First-principles data

DFT (LDA) gives rhombohedral intermetallic PdIn2 (R-3m) (remark: doubtful: it includes the strain energy of another functional's geometry) a formation energy of -0.2 eV atom⁻¹. DFT-PBEsol predicts that monoclinic AlGa2B2P5 (Cm) has a formation energy of -0.3 eV atom⁻¹. DFT-HSE06 predicts that orthorhombic cadmium metaborate (Cccm) has a formation energy of -2.0 eV atom⁻¹. DFT-r2SCAN predicts that tetragonal intermetallic Nb3VPt6Zn2 (I4mm) has a formation energy of -0.7 eV atom⁻¹. RPA@r2SCAN gives monoclinic Au3Li3H4F2 (Cm) a formation energy of -0.8 eV atom⁻¹. DFT-r2SCAN predicts that rhombohedral Ca3MoO6 (calcium molybdenum oxide) (R-3) has a formation energy of -2.9 eV atom⁻¹. rSCAN predicts that hexagonal LaAuSi (lanthanum gold silicide) (P63mc) (remark: doubtful) has a formation energy of -0.9 eV atom⁻¹. DFT-PBEsol predicts that cubic NbFeAs (niobium iron arsenide) (F-43m) has a formation energy of -0.6 eV atom⁻¹. DFT-PBEsol gives tetragonal BeCd4S5 (beryllium cadmium sulfide) (I-4m2) a formation energy of -0.7 eV atom⁻¹. SevenNet-l3i5 (machine-learned potential) gives tetragonal Zn2Ca2OSe2F2 (I4/mmm) a formation energy of -2.1 eV atom⁻¹. DFT-PBEsol predicts that Ga2SeTe2 (Imm2) has a formation energy of -0.4 eV atom⁻¹. optB88-vdW predicts that Mg2Zn4S2TeSe3 (C2) (remark: doubtful: it includes the strain energy of another functional's geometry) has a formation energy of -0.9 eV atom⁻¹. r2SCAN+rVV10 predicts that hexagonal lanthanum scandium oxide (P63/mmc) has a formation energy of -3.8 eV atom⁻¹. DFT-r2SCAN gives paramelaconite (Cu4O3) a formation energy of -0.6 eV atom⁻¹. DFT-r2SCAN predicts that tetragonal intermetallic Mg3Sc2Os (P4/mmm) has a formation energy of -0.3 eV atom⁻¹. DFT-HSE06 predicts that orthorhombic Sn5Si2C (Cmm2) has a formation energy of 0.5 eV atom⁻¹.